According to DFT (PBEsol), K$_6$O$_2$Se(11$\bar{2}$0) surface (No. 162) (6.9 Å film) has an electron affinity χ of 1.21 eV.

At the PET-OMat-S (machine-learned potential) level, a neutral Cu vacancy (next to 12 Cu, 1 La and 1 Ni) in LaNiCu11 (P-1) (26-atom cell, from the pure elements) shows an E$_f$ of 0.86 eV.

At the HSE06 hybrid DFT level, the (001) face of ZrMoSi (zirconium molybdenum silicide) (No. 62) (16.3 Å film) shows a work function φ of 4.15 eV.

At the DFT (PBEsol) level, ordered AlAs$_{0.25}$Sb$_{0.75}$ (No. 121) shows a harmonic average of the effective mass of holes over crystal directions of 0.183 m₀, a shear modulus (VRH average) of 30.88 GPa, a modulus of elasticity (Hill average) of 78.62 GPa, a stiffness matrix element C11 of 86.29 GPa, a stiffness matrix element C12 of 43.47 GPa and a stiffness matrix element C13 of 43.59 GPa.

At the PET-MAD-S 1.6 (machine-learned potential) level, Hg on the Cd site (site 1 of 8) in ordered CdS$_{0.75}$Se$_{0.25}$ (No. 160) (1 in 24) shows an energy of substitution of 1.21 eV.

At the HSEsol level, the (010) face of Mn$_2$ZrWO$_8$ (manganese zirconium tungsten oxide) (No. 65) (7.0 Å film) (remark: not the ground state) shows an electron affinity χ of 5.03 eV.

At the r2SCAN meta-GGA level, Rb$_2$N$_3$I(100) surface (No. 127) (15.5 Å film) shows a specific surface energy of 0.19 J/m².

At the HSE06 hybrid DFT level, Cd$_3$Zn$_2$Se$_2$Te$_3$(100) surface (No. 44) (4.3 Å film) shows an avg. NN distance r$_{NN}$ of 2.575 Å, a height difference between the highest and lowest nuclei in the film of 3.097 Å and a minimum interatomic distance of 2.377 Å.

At the DFT (PBEsol) level, SrAuP (strontium gold phosphide) (No. 187) shows a Debye temperature from elastic constants of 259.9 K.

At the HSE06 hybrid DFT level, Na2B2Se7 (P-1) shows a computed largest gap near E$_F$ of 2.555 eV and a computed HOMO-LUMO energy gap ΔE$_{HL}$ of 2.555 eV.

According to PBEsol+SOC, the (001) face of CoNi$_4$ intermetallic (No. 87) (3.5 Å film) has a density of states within about 0.2 eV of the Fermi energy of 1.588 states/eV per atom, a largest atomic spin magnetic moment of 1.913 μB and a maximum absolute site-resolved orbital moment m$_{orb}$ of 0.093 μB.

At the PET-OMAD-S+D3(BJ) (machine-learned potential) level, Hf$_2$ZrTiSe$_8$ (hafnium zirconium titanium selenide) (No. 12) shows an atomic volume of 21.7 Å3/atom.

At the AM05 level, a neutral Cd-on-Mg antisite defect in ordered Mg$_{0.75}$Cd$_{0.25}$Se (No. 215) (32-atom cell, from the pure elements) (remark: doubtful: it includes the strain energy of another functional's geometry) shows an E$_f$ of 1.23 eV.

At the DFT (PBEsol) level, the (001) face of NiCu intermetallic (No. 141) (8.7 Å film) shows a work function φ of 5.00 eV.

According to r2SCAN meta-GGA, ordered Cs$_{0.4}$Li$_{0.6}$Br(010) surface (No. 12) (8.7 Å film) has a computed bandgap of 4.98 eV.

According to r2SCAN+SOC, AuAgCu2 (Pmmm) has a density of states within about 0.4 eV of the Fermi energy of 0.266 states/eV per atom.

At the r2SCAN+rVV10 level, the (001) face of Ti$_4$In$_2$C (titanium indium carbide) (No. 141) (12.7 Å film) shows a density of states within about 0.2 eV of the Fermi energy of 0.952 states/eV per atom.

At the MGGAC level, Zr on the Y site in YAl$_6$ intermetallic (No. 125) (1 in 4) shows a density of states within about 0.4 eV of the Fermi energy of 0.265 states/eV per atom.

At the MACE-MPA-0 (machine-learned potential) level, Sn$_{11}$Si (tin silicide) (No. 5) shows a polycrystalline longitudinal sound velocity of 2.675 km s⁻¹, a speed of sound (shear waves, polycrystal) of 1.324 km s⁻¹ and a Debye temperature from elastic constants of 141.6 K.

At the r2SCAN meta-GGA level, the (010) face of SnBiSe$_3$ (tin bismuth selenide) (No. 11) (8.1 Å film) shows a specific surface energy of 0.21 J/m².

At the HSE06 hybrid DFT level, the (010) face of Hf$_5$Zr$_2$N$_2$ (hafnium zirconium nitride) (No. 12) (6.6 Å film) shows a computed bandgap of 0.00 eV.

At the SCAN+rVV10 level, SrSbO$_2$Cl(010) surface (No. 11) (8.3 Å film) shows a valence band maximum below the vacuum level of 5.68 eV.

At the r2SCAN meta-GGA level, Sn on the B site in Be$_2$BO$_3$F (No. 167) (1 in 6) shows a computed largest gap near E$_F$ of 3.815 eV and a computed HOMO-LUMO energy gap ΔE$_{HL}$ of 1.254 eV.

According to r2SCAN meta-GGA, K$_2$MnReF$_{12}$ (potassium manganese rhenium fluoride) (No. 166) has a formation enthalpy of -2.62 eV per atom.

At the vdW-DF3-opt1 level, a neutral In-on-P antisite defect (next to 1 Al, 1 Ga and 2 In) in InGaAlP$_3$ (indium gallium aluminum phosphide) (No. 6) (24-atom cell, from the pure elements) (remark: doubtful: it includes the strain energy of another functional's geometry) shows an E$_f$ of 2.82 eV.

According to r2SCAN meta-GGA, the (11$\bar{2}$0) face of LaAuSi (lanthanum gold silicide) (No. 187) (6.5 Å film) has a specific surface energy of 1.29 J/m².

At the MS-B86bl level, a neutral vacant Sb site (5-fold site) in Sr$_2$Pd$_4$SnSb$_3$ (strontium palladium tin antimonide) (No. 115) (30-atom cell) shows a density of states within about 0.4 eV of the Fermi energy of 0.451 states/eV per atom.

At the r2SCAN meta-GGA level, BaAu$_3$Tl$_3$ intermetallic (No. 59) shows an incompressibility of 46 GPa.

At the DFT (PBEsol) level, a neutral vacant Ru site (8-fold site) in Hf$_3$Ru$_4$Al intermetallic (No. 166) (32-atom cell) shows a density of states within about 0.4 eV of the Fermi energy of 0.396 states/eV per atom.

According to HSE06+D3(BJ), As on the Se site (next to 3 Pt) in HfPtS$_2$Se$_2$ (No. 156) (1 in 8) has an energy of substitution of 0.99 eV.

According to SevenNet-l3i5 (machine-learned potential), Ti$_2$Co$_7$ intermetallic (No. 69) (remark: without LO-TO splitting) has an ω$_{max}$(Γ) of 376 1/cm.

According to DFT-LDA, In$_2$Ga$_3$AsSb$_4$(010) surface (No. 44) (6.6 Å film) (remark: doubtful: it includes the strain energy of another functional's geometry) has a specific surface energy of 0.66 J/m².